First-principles data

Q: What does r2SCAN+rVV10 give for Cs₄Au₂HBr (P2/m)?
A: The hole effective mass along b is 1.1 m₀, the hole effective mass at 9° from [101̄] is 1.2 m₀ and the hole effective mass at 10° from [101] is 1.4 m₀.